## FeTb6Sb2 (P-62m, #189), (10-10) slab, Tb termination above Sb
r²SCAN+rVV10 results
scalar surface stress ½ Tr f (positive if tensile): 0.1 N/m

## PtLa4Te2S (P2/m, #10), (100) slab, a half-occupied layer of TeS termination above La
r²SCAN+rVV10 results
scalar surface stress ½ Tr f (positive if tensile): -0.3 N/m

## Ba2NCl (R-3m), (0001) surface, ending in half a plane of Cl over Ba
r²SCAN+rVV10 results
scalar surface stress ½ Tr f (positive if tensile): 0.0 N/m

## Mn4BaO8 (I4/m, #87), (001) slab, Mn4BaO8 termination above Mn4BaO8
DFT-r2SCAN results
scalar surface stress ½ Tr f (positive if tensile): -0.8 N/m

## samsonite (MnAg4Sb2S6), (001) slab, S termination above Sb
DFT-r2SCAN results
scalar surface stress ½ Tr f (positive if tensile): 0.2 N/m

## AuYCaTe3 (P21/m, #11), (100) slab, Te termination above Au
r²SCAN+rVV10 results
scalar surface stress ½ Tr f (positive if tensile): -0.5 N/m

## Ag2InSnS4 (Pmn21), (110) surface, ending in Sn over S
r²SCAN+rVV10 results
scalar surface stress ½ Tr f (positive if tensile): 0.8 N/m

## Ti5C4N (Immm, #71), (010) slab, Ti5C4N termination above Ti5C4N
DFT-r2SCAN results
scalar surface stress ½ Tr f (positive if tensile): 3.6 N/m

## V2Zn3O8 (Cmce, #64), (010) slab, a half-occupied layer of ZnO2 termination above VO2
DFT-r2SCAN results
scalar surface stress ½ Tr f (positive if tensile): -0.9 N/m

## C6H2Cl3OTl (C2/c), (10-1) surface, ending in H over Cl
r²SCAN+rVV10 results
scalar surface stress ½ Tr f (positive if tensile): -0.1 N/m

## NiScB4 (Pbam, #55), (211) slab, NiScB4 termination above NiScB4
DFT-r2SCAN results
scalar surface stress ½ Tr f (positive if tensile): 2.8 N/m

## NiPtSb4 (P2/m), (100) surface, ending in half a plane of Ni over Sb
DFT-r2SCAN results
scalar surface stress ½ Tr f (positive if tensile): 0.7 N/m

## Sc3Ir4Al (Pmmm), (011) surface, ending in half a plane of IrAl over ScIr
DFT-r2SCAN results
scalar surface stress ½ Tr f (positive if tensile): 1.7 N/m

## PtHo7I12 (R-3, #148), (10-10) slab, I termination above I, I, Ho, I, Ho, I, I, Ho and HoPt
r²SCAN+rVV10 results
remark: 4f levels left out
scalar surface stress ½ Tr f (positive if tensile): 0.0 N/m

## Pt5Se4 (P21/c), (10-1) surface, ending in Se over Pt, Se and Pt
DFT-r2SCAN results
scalar surface stress ½ Tr f (positive if tensile): 1.1 N/m

## Ag2SnGeS4 (Pmn21), (010) surface, ending in 2 S over 2 Ag
DFT-r2SCAN results
scalar surface stress ½ Tr f (positive if tensile): 0.2 N/m

## β-Hg3K2Ge2S8, (10-1) slab, 2 S termination above 2 S and Ge
r²SCAN+rVV10 results
scalar surface stress ½ Tr f (positive if tensile): 0.6 N/m

## CoEr3Si3 (C2/m, #12), (20-1) slab, Er termination above Er2Si
DFT-r2SCAN results
scalar surface stress ½ Tr f (positive if tensile): 1.1 N/m

## Sn2Mg4Ba (P42/mnm, #136), (211) slab, Mg termination above MgSn
DFT-r2SCAN results
scalar surface stress ½ Tr f (positive if tensile): 0.5 N/m

## TiHf3O8 (P-1, #2), (-112) slab, 2 O termination above 3 O
DFT-r2SCAN results
scalar surface stress ½ Tr f (positive if tensile): 3.3 N/m

## Cu2Sr3O5 (Immm, #71), (001) slab, O termination above Sr
DFT-r2SCAN results
scalar surface stress ½ Tr f (positive if tensile): 1.8 N/m

## HfTi3N4 (Pm-3m), (110) surface, ending in half a plane of Ti2N2 over HfTiN2
DFT-r2SCAN results
scalar surface stress ½ Tr f (positive if tensile): 2.7 N/m

## CuIr2Sc4 (R-3m, #166), (01-12) slab, a half-occupied layer of Cu termination above 2 Sc
DFT-r2SCAN results
scalar surface stress ½ Tr f (positive if tensile): 2.9 N/m

## Rb4P21I (Cmcm, #63), (010) slab, a half-occupied layer of Rb termination above P
r²SCAN+rVV10 results
scalar surface stress ½ Tr f (positive if tensile): 0.0 N/m

## HfSi (Cmcm), (001) surface, ending in HfSi over HfSi
DFT-r2SCAN results
scalar surface stress ½ Tr f (positive if tensile): 1.7 N/m

## Ru2SrP2 (I4/mmm, #139), (101) slab, P termination above Ru
DFT-r2SCAN results
scalar surface stress ½ Tr f (positive if tensile): 1.3 N/m

## WTi (P21/m, #11), (010) slab, WTi termination above WTi
DFT-r2SCAN results
scalar surface stress ½ Tr f (positive if tensile): 2.1 N/m

## Pt3Ge2 (Cmcm, #63), (130) slab, Pt termination above Ge
DFT-r2SCAN results
scalar surface stress ½ Tr f (positive if tensile): 1.1 N/m

## NiCu3 (R-3m), (10-14) surface, ending in NiCu3 over NiCu3
DFT-r2SCAN results
scalar surface stress ½ Tr f (positive if tensile): 2.0 N/m

## NaP15 (P-1), (1-10) surface, ending in half a plane of Na over P
r²SCAN+rVV10 results
scalar surface stress ½ Tr f (positive if tensile): -0.1 N/m

## NaCl-type DySe, (110) slab, a half-occupied layer of DySe termination above DySe
DFT-r2SCAN results
scalar surface stress ½ Tr f (positive if tensile): 1.0 N/m

## BiY2O2 (I4/mmm, #139), (101) slab, a half-occupied layer of Bi termination above O
DFT-r2SCAN results
scalar surface stress ½ Tr f (positive if tensile): 0.8 N/m